Computed values

With HSE06, we obtain for an atomically thin sheet of silver(I) fluoride (-2% biaxial strain in its plane) an EA of 5.81 eV. With HSE06, we obtain for an atomically thin sheet of GeBi2Se4 (remark: doubtful) an EA of 4.71 eV. With SCAN+rVV10, we obtain for an atomically thin sheet of Sn4Se3Te (+1.5% biaxial strain in its plane) an EA of 3.41 eV. With HLE17, we obtain for an atomically thin sheet of Ge2SeTe (+0.75% biaxial strain in its plane) (remark: doubtful) an EA of 4.42 eV. With LDA, we obtain for a sheet of As4S3Te3 (-1.5% biaxial strain in its plane) (remark: doubtful) an EA of 4.88 eV. Calculations on a sheet of Bi2Sb2STe5 with LDA yield an EA of 4.51 eV. With r²SCAN, we obtain for an atomically thin sheet of thallous oxide an EA of 3.75 eV. With PBEsol, we obtain for an atomically thin sheet of Ge2Bi2S5 an EA of 5.14 eV.